First-principles data

- rhombohedral LaAlO3 [R-3c], N on O's site next to a vacancy of Al, in its lowest form at each charge: DD-r2SCAN (remark: rough, as the host's stress is far from linear; the supercell may bias an open shell's anisotropy; not checked against measurements) slope of defect formation energy vs. (001) biaxial tensile strain, charge state +1, Fermi level at VBM -116 meV/%, dE_f/dε for uniaxial stress ∥ [100] (ε > 0 in tension, q = +1, EF = E_VBM, min. over orientations) -87 meV/%, maximum strain derivative of the defect formation energy over orientations, uniaxial tension along [100], charge state +1, Fermi level at the VBM 9 meV/%
- monoclinic HfO₂ [P2₁/c], W_Hf-La_Hf, most stable geometry for each charge state: HSE06 hybrid DFT (remark: the supercell may bias an open shell's anisotropy; not checked against measurements) slope of defect formation energy vs. (001) biaxial tensile strain, charge state -1, Fermi level at VBM -226 meV/%, strain sensitivity of the charged-state formation energy at the VBM, q = -1, uniaxial tensile stress along [100], signed per unit tensile strain -112 meV/%
- baddeleyite (ZrO₂), Cl_O-Ca_Zr, most stable geometry for each charge state: r2SCAN meta-GGA (remark: the supercell may bias an open shell's anisotropy; unreliable, as a carrier is only weakly bound; not checked against measurements) slope of defect formation energy vs. (001) biaxial tensile strain, charge state -2, Fermi level at VBM -426 meV/%, strain sensitivity of the charged-state formation energy at the VBM, q = -2, uniaxial tensile stress along [100], signed per unit tensile strain -135 meV/%
- HfSiO4 [I41/amd], La on Hf's site next to Ti on Hf's site, in its lowest form at each charge: HSEsol (remark: the supercell may bias an open shell's anisotropy; not checked against measurements) slope of the defect formation energy versus biaxial strain in the (001) plane (tensile positive) for charge state 0 -176 meV/%, minimum ∂E_form/∂ε over orientations, uniaxial tension along [100] with lateral relaxation, charge state 0 -109 meV/%, dE_f/dε for uniaxial stress ∥ [100] (ε > 0 in tension, q = 0, max. over orientations) -57 meV/%
- β-Ga2O3 [C2/m], Hf on Ga's site next to interstitial O, in its lowest form at each charge: HSE06 hybrid DFT (remark: the pair may not be bound; the supercell may bias an open shell's anisotropy; not checked against measurements) slope of defect formation energy vs. (001) biaxial tensile strain, charge state +2, Fermi level at VBM -254 meV/%, strain sensitivity of the charged-state formation energy at the VBM, q = +2, uniaxial tensile stress along [100], signed per unit tensile strain -22 meV/%
- beta-Si3N4 [P63/m], Al on Si's site next to Mg on Si's site, in its lowest form at each charge: HSEsol (remark: the pair may not be bound; the supercell may bias an open shell's anisotropy; not checked against measurements) slope of defect formation energy vs. (001) biaxial tensile strain, charge state -2, Fermi level at VBM -338 meV/%, dE_f/dε for uniaxial stress ∥ [100] (ε > 0 in tension, q = -2, EF = E_VBM, min. over orientations) -153 meV/%, maximum strain derivative of the defect formation energy over orientations, uniaxial tension along [100], charge state -2, Fermi level at the VBM -44 meV/%
- alpha-Al₂O₃ [R-3c], Va_Al-Mg_Al, most stable geometry for each charge state: HSE06 hybrid DFT (remark: the pair may not be bound; the supercell may bias an open shell's anisotropy; not checked against measurements) slope of defect formation energy vs. (001) biaxial tensile strain, charge state -2, Fermi level at VBM -340 meV/%, dE_f/dε for uniaxial stress ∥ [100] (ε > 0 in tension, q = -2, EF = E_VBM, min. over orientations) -145 meV/%, maximum strain derivative of the defect formation energy over orientations, uniaxial tension along [100], charge state -2, Fermi level at the VBM -100 meV/%